Simulation summary

Within sX-LDA, Pb5H10N2Te2 (C2/c, #15) (external pressure of 6 GPa) is found to have a calculated direct band gap of 0.927 eV.